formula  system  functional  remark  result
otherwise H-covered Ge(001) with a (2×1) reconstruction  reaction GeCl3* + H* → GeCl2* + HCl(g) (elimination from an adsorbed fragment; the group's Cl leaves with the other site's H) at neighbouring atoms of two dimers in one row (Ge-GeCl3 and Ge-H), cell cross-section 2.56 nm² parallel to the surface  r2SCAN+rVV10  not checked against measurements; the path's product lies well above the lowest  backward barrier from the adsorbed products 0.09 eV
α-cristobalite SiO2(101) with 4.9 F per nm²  etch step (*O)3SiF + FNO(g) → (*O)2SiF2 + *ONO (FNO breaking the Si-O back bond), 1.63 nm² cell  HSE06-D3(BJ)//r2SCAN+rVV10 with a ωB97M-V cluster correction  r2SCAN+rVV10 missed its lab check on barriers; a lower path may exist  back-reaction barrier 0.07 eV
SiC (4H polytype, (000$\bar{1}$) surface, each top C singly H-terminated)  etch step (*Si)CH3 + *Si-H → *Si-*Si + CH4(g) (CH4 leaving, with a neighbour's H; once the site has reacted with 2 H2), computational cell spanning 0.98 nm² in the surface plane  rev-vdW-DF2//r2SCAN+rVV10  r2SCAN+rVV10 missed its lab check on barriers; may include the relief of strain in an etched pit; on the hexagonally stacked one of this polytype's two terraces; other bonds change too  backward barrier from the surface-bound products 2.31 eV
O vacancy near the interface of SiO$_{2}$ on strain-relaxed Si$_{0.5}$Ge$_{0.5}$(001)  0.1 Å into the Si0.5Ge0.5 from interface 1, total charge 0, reaction: Si-Si + H2 → Si-H + H-Si  r2SCAN+rVV10  one path at one site in one model; not checked against measurements  back-reaction barrier, E$_{b}$,rev 1.71 eV
fluorine-passivated Si(100)-2×1 surface with one fluorine atom on each dimer atom  etch step F(g) → F (on the site's own Si), with the surface's Si-Si parted (the first reaction of F• near the Si-Si dimer bond of (*Si)2(*SiF)SiF; biaxially strained by -2%), computational cell spanning 1.14 nm² in the surface plane  r2SCAN+rVV10  this method missed its lab check on barriers; a barrierless path may exist; another bond may react more easily; semilocal DFT tends to lower or remove radicals' barriers; the etchant has already bound at the start; the saddle covers only part of the step; the saddle may be that of another motion  back-reaction barrier 0.68 eV
bare IrO$_{2}$(110) surface  etch step *OH + *OH → *O + H2O(g) (H2O forming from OH and a neighbouring OH; once the site has reacted with 2 HCl), simulation cell with a 1.20 nm² cross-section parallel to the surface  r2SCAN+rVV10  not checked against measurements; its electronic state is in doubt; the initial surface may have a lower form  backward barrier from the adsorbed product state 1.31 eV
twofold-coordinated O with a dangling bond (bonded to two Hf) near the a-HfO$_{2}$/monolayer-MoS$_{2}$ interface  1.2 Å into the amorphous HfO2 from interface 1, total charge 0, reaction: O-H → bare O + H on a nearby anion  RPBE  one path at one site in one model; the products have a lower arrangement; not checked against measurements  back-reaction barrier, E$_{b}$,rev 0.30 eV; reaction energy 0.44 eV
regular Si-O bond near the interface of SiO2 on relaxed Si0.25Ge0.75(001)  0.4 Å into the Si0.25Ge0.75 from interface 1, total charge 0, reaction: Si-O + H2 → Si-H + H-O  r²SCAN  one path at one site in one model; the products have a lower arrangement; not checked against measurements  back-reaction barrier, E$_{b}$,rev 0.85 eV; reaction energy 1.36 eV